First-principles data

| crystal | symmetry | functional | bulk modulus B0 [GPa] |
|---|---|---|---|
| La4MgTi3O12 | P-1 | DFT-r2SCAN | 164 |